HgTl2SiSe4 [I-42m], neutral silicon vacancy (V_Si), 32-site supercell, all Δμ = 0 relative to the elemental phases | LDA (remark: doubtful: it includes the strain energy of another functional's geometry) | formation energy E_f 3.08 eV
Al3NiPtCoZr3 [P3], neutral antisite zirconium on the aluminum sublattice (Zr_Al), 27-site supercell, all Δμ = 0 relative to the elemental phases | PBEsol | formation energy E_f 1.61 eV
CoRu2Cr [P4/mmm], neutral cobalt vacancy (V_Co), 32-site supercell, all Δμ = 0 relative to the elemental phases | SevenNet-0 (machine-learned potential) (remark: doubtful: it relaxed to a cell whose proportions differ from the given one's by over 8%) | formation energy E_f 1.30 eV
MoTa3 [Pmma], neutral tantalum vacancy (V_Ta) (site 2 of 3), 32-site supercell, μ_Mo at the Mo-rich limit | SevenNet-0 (machine-learned potential) | formation energy E_f 2.32 eV
Cu5Sc6Mg [Cmmm], neutral antisite scandium on the copper sublattice (Sc_Cu) (site 3 of 3), 36-site supercell, all Δμ = 0 relative to the elemental phases | HSE06 (remark: doubtful: it includes the strain energy of another functional's geometry) | formation energy E_f 1.95 eV
Ag2CaSr2 [P4/mbm], neutral antisite silver on the calcium sublattice (Ag_Ca), 30-site supercell, all Δμ = 0 relative to the elemental phases | BEEF-vdW (remark: doubtful: it includes the strain energy of another functional's geometry) | formation energy E_f -0.05 eV
VNb2Si2 [P4/mbm], neutral niobium vacancy (Vac_Nb), 30-site supercell, all Δμ = 0 relative to the elemental phases | PBEsol | formation energy E_f 2.82 eV
ordered Hf0.25Ti0.75Si [Pmc21], neutral silicon vacancy (V_Si) (next to 2 Hf, 2 Si and 5 Ti), 32-site supercell, all Δμ = 0 relative to the elemental phases | PET-MAD-S 1.6 (machine-learned potential) | formation energy E_f 2.28 eV